The (11-20) surface of SrAuP in P63/mmc (8.6 Å film) was studied in r2SCAN, where its electron affinity equals 2.96 eV.